First-principles data

formula & symmetry & system & theory & result \\
\hline
CaMo0.25Fe0.75O3 & No. 62 & random mixed crystal & r2SCAN+U & formation enthalpy -2.44 eV atom⁻¹ \\
Sb4P6Se18(001) & No. 14 & outermost layer Se, subsurface Se, from the bulk band edges & DFT-HSE06 & electron affinity (EA) 4.01 eV \\
CdCu2GeSe2S2 & No. 5 & Li_Cd defect & r2SCAN with HSE06 band edges & acceptor ionization energy (0/−) 0.05 eV; (0/−) thermodynamic transition level below the conduction band edge 1.15 eV \\
RbLiBr2 & Cmcm & (001) surface, ending in half a plane of Br over RbLiBr, from the bulk band edges & r2SCAN+rVV10 & electron affinity (EA) 2.42 eV \\